| Crystal | Case | Functional | Remark | Energy of the initial state relative to the neutral dangling bond alone, H2 in the gas and an electron at the conduction edge of InP [eV] | Energy of the transition state relative to the neutral dangling bond alone, H2 in the gas and an electron at the conduction edge of InP [eV] | Energy of the final state relative to the neutral dangling bond alone, H2 in the gas and an electron at the conduction edge of InP [eV] |
|---|---|---|---|---|---|---|
| undercoordinated In with one dangling bond, two bonds to P and one to O near the interface of Al2O3-capped, In-terminated InP(001) | 0.5 Å into the InP from interface 1, the upper cation-terminated (001) face of InP against Al2O3, total charge -1, reaction: In-H + H in a bond of the channel → bare In + H2 | HISS | one path at one site in one model; the bonds that change differ from those named; not checked against measurements | 0.39 | 1.57 | -0.05 |